Compound  Theory  Result
tetragonal K2PdCl4(100)/cubic InP(111)A stack, coincidence cell 3  r2SCAN+rVV10 with HSE06 band edges  valence band offset ΔEv (positive if lower in InP) -2.27 eV; conduction band offset ΔEc (positive if lower in InP) -0.606 eV
orthorhombic La2TiO5(001) deposited on cubic ScPtSb(110)  r2SCAN+rVV10  ideal work of separation 1.42 J m⁻²; minimum interfacial distance 1.97 Å; interface dipole Δ -1.87 eV